Computed values

According to r2SCAN, Mn₂Fe₃Ge in P6₃/mmc has a V/N of 13.2 Å³ per atom.